{"compound": "Co3RhIrPt", "space_group": "R3, rhombohedral", "method": "r2SCAN", "enthalpy of formation [eV per atom]": 0.0}